DFT results

| crystal | symmetry | system | theory | remark | result | measured |
|---|---|---|---|---|---|---|
| hexagonal tungsten carbide | P-6m2 | Mn atom occupying a W lattice site, 1 in 18 | HSE06 | - | substitution energy 3.3 eV | - |
| VTa3(110) | Fm-3m | 9.1 Å film | r²SCAN+rVV10 | doubtful: it includes the strain energy of another functional's geometry | surface energy 2.7 J/m2 | - |
| wurtz-stannite copper zinc silicon sulfide | - | Pt atom occupying a Zn lattice site, 1 in 4 | r2SCAN | - | calculated widest gap near the Fermi level 1.418 eV; calculated gap between filled and empty levels 0.000 eV | undoped Cu2ZnSiS4 (orthorhombic, wurtzite-derived, Pmn21): band gap 3.04 eV |
| Au2Mg4Ca | P42/mnm | neutral Mg antisite on the Au site, 28-atom cell | MS1 | - | density of states within about 0.4 eV of the Fermi level 0.408 states/eV per atom | - |
| Ga7P6As | R3 | Sn atom occupying a Ga lattice site (site 3 of 3), 1 in 14 | HSE06 | doubtful: it includes the strain energy of another functional's geometry | substitution energy 2.3 eV | - |
| Hg3TeSe2 | Pm | - | PBEsol | - | formation energy -0.2 eV/atom | - |
| CoRu4Hf5(101) | P4/mmm | 6.3 Å film | r2SCAN | - | density of states within about 0.2 eV of the Fermi level 0.561 states/eV per atom | - |
| calcium sulfate | I41/a | Ag atom occupying a Ca lattice site, 1 in 8 | PBEsol | - | net spin moment of the cell 0.999 μB; largest spin moment on one atom 0.324 μB | - |
| ZrSOI2 | P-1 | - | LDA | - | mean electron effective mass 2.07 m_e | - |
| ZnZr2Si | C2 | Nb atom occupying a Zr lattice site (next to 3 Si and 4 Zn), 1 in 14 | HSE06 | - | density of states within about 0.4 eV of the Fermi level 0.464 states/eV per atom | - |
| MgRuAs | P-62m | (10-10) surface, 17.3 Å film | rMS-RPBEl | doubtful: it includes the strain energy of another functional's geometry | surface energy 1.4 J/m2 | - |
| tristrontium dibismuthide | R-3c | Se atom occupying a Bi lattice site, 1 in 12 | PBEsol | doubtful: the moment doesn't fit the electron count, so bands are partly filled on this k-mesh | net spin moment of the cell 0.778 μB; largest spin moment on one atom 0.029 μB | - |
| WMnFeAl | F-43m | (110) surface, 6.2 Å film | SOGGA | - | density of states within about 0.2 eV of the Fermi level 0.941 states/eV per atom; spin polarisation near the Fermi level -15.54 %; largest spin moment on one atom 2.340 μB | - |
| SnGe3S2Se2(11-20) | R3m | 5.9 Å film | PBEsol | - | mean distance to the nearest neighbour 2.440 Å; distance between the film's outermost nuclei 3.985 Å; shortest distance between two atoms 2.211 Å | - |
| BaCaZnSe3 | Cmcm | neutral Se vacancy (6-fold site), 36-atom cell | r2SCAN | - | largest shift of a host atom 0.743 Å | - |
| MgPdGa | P-62m | (10-10) surface, 21.3 Å film | PBEsol | - | density of states within about 0.2 eV of the Fermi level 0.355 states/eV per atom | - |
| CsRb2Ag3As2 | R-3m | neutral Rb vacancy, 32-atom cell, from the pure elements | LDA | doubtful: it includes the strain energy of another functional's geometry | formation energy 2.2 eV | - |
| ScYTe(100) | P4/nmm | 6.3 Å film | HSE06 | - | density of states within about 0.2 eV of the Fermi level 0.842 states/eV per atom | - |
| Sn5Si4Ge | Cm | - | r2SCAN | - | density 4.736 g/cm³; mean distance to the nearest neighbour 2.521 Å; lattice constant a 22.14 Å; lattice constant b 4.224 Å; lattice constant c 6.061 Å; β of the conventional cell 105.6 ° | - |
| V6Au | R-3 | (10-10) surface, 9.7 Å film | PET-OMAD-S (machine-learned potential) | - | surface energy 2.3 J/m2 | - |
| Al4RhRu3(100) | I4/mmm | 4.2 Å film | r²SCAN+D3(BJ) | - | work function 4.8 eV | - |
| Fr3TeSe | P3 | neutral Se antisite on the Te site (site 1 of 2), 30-atom cell, from the pure elements | PBEsol | - | formation energy -0.1 eV | - |
| Hf2Ti2CrN4 | Cm | - | SevenNet-l3i5 (machine-learned potential) | - | volume 11 Å³/atom | - |
| In3CuPd4 | P4/mmm | Pt atom occupying a Pd lattice site (8-fold site), 1 in 16 | r2SCAN | - | substitution energy 0.1 eV | - |